First-principles data

Crystal & Case & Method & Remark & Ta 4f7/2 binding energy shift relative to the substrate peak [eV] \\
\hline
θ-TaN(0001), with a full layer of NH in the places of the next N & Ta atom (in Cl3Ta; bonded to 3 Cl, and to 3 N of the surface) of the adsorbed product of the step N-TaCl4* + H → N-TaCl3* + HCl (earlier: TaCl5 binds at N-H and loses Cl as HCl), coverage 1.12 per nm² & PBEsol ΔSCF on r2SCAN+rVV10 geometries & its lab check passed, but had no case like this; an idealized termination; the program warned about the relaxation's electronic state; the slab is probably too thin, so it may be 0.4 eV off; the product may have lower forms; less sure for a transition metal in a compound & 0.78 \\